Simulation summary

With HSE06 hybrid DFT, we obtain for the Hf_Zr–N_O complex in m-zirconium(IV) oxide (charge 0, spin 1/2, on the O site with 3 Zr at a mean 2.09 Å, about C1 symmetry, nucleus: Zr with 6 O at 2.07 to 2.28 Å and 1 N at 2.12 Å, 2.12 Å from the atom with the most spin) (remark: this charge is never the stable one; the isotropic part is numerically unsure by about 3 MHz; the isotropic part lacks core polarization) a ⁹¹Zr isotropic hyperfine coupling constant of 13.8 MHz.